Simulation summary

Q: What does r²SCAN+rVV10 give for the etch step (*O)3HfF + HF(g) + H2O(g) → (*O)2HfF2···*OH + H2O(g) (HF adding across the Hf-O back bond, with H2O as the proton's relay; Hf in place of the reacting Si atom) on α-cristobalite SiO2(101) surface with 4.9 single silanols/nm² (1.63 nm² cell)?
A: The Δμ per cell along the outward normal (final minus initial surface, any gaseous product removed) is -0.24 e Å.

Q: What does r²SCAN+rVV10 give for the etch step (*Si)2(*SiH)Si(NH2) + HF(g) → (*Si)(*SiH)SiF(NH2) + *SiH (HF breaking the Si-Si back bond) on silicon (100)-(2×1) surface whose dimers each carry one NH2 and one H, with NH2 always on the same side of the row (1.18 nm² cell)?
A: The Δμ_z per cell (TS − initial surface, z pointing out of the surface) is 0.08 e Å, the net charge on the reacting F atom at the transition state from Hirshfeld population analysis is -0.22 e and the net charge on the reacting H atom at the transition state from Hirshfeld population analysis is 0.00 e.